r2SCAN+U run on TiFeSr2O6 [No. 123], neutral O-site vacancy, O-rich finished: defect formation energy = 0.64 eV